Crystal	Space group	Case	Theory	Remark	Calculated largest E$_g$ near the Fermi energy [eV]
Cu4Zn2Sn2SeS7	Cm	middle pair	DFT-PBEsol	doubtful	0.562